Calculated properties

According to DFT-r2SCAN, 1L AlInTe$_3$ (α-In$_2$Se$_3$ prototype, bottom→top Te-Al-Te-In-Te) (a polar form but with AbBaC stacking, at its own relaxed lattice constant, the polar form being the fourfold-metal-below one) (remark: not checked against measurements) has an energy relative to the polar phase of -1.79 meV per 5-atom cell.
According to DFT-PBEsol, an α-In2Se3-type monolayer of Al2O3 (in a form that is polar, but stacked as AbBaC, on the polar form's lattice) (remark: not checked against measurements) has an energy relative to the polar phase of 7.06 meV per 5-atom cell.
At the DFT (LDA) level, single-layer In$_2$S$_3$ with an α-In$_2$Se$_3$-type structure (at -1% biaxial strain, in a form with sixfold metals and the middle anion off-centre, on the polar form's lattice) (remark: not checked against measurements) shows an energy relative to the polar phase of -77.55 meV per 5-atom cell.
At the DFT-r2SCAN level, α-In$_2$Se$_3$-type AlGaSe$_2$Te monolayer, atomic planes Se/Al/Te/Ga/Se from bottom to top (the polar form is the one with its fourfold metal below, in a form with sixfold metals and the middle anion off-centre, on the polar form's lattice) (remark: not checked against measurements; the gap closes away from the polar form, so it's sensitive to the k-mesh; the polar form is unstable) shows an energy relative to the polar phase of -83.17 meV per 5-atom cell.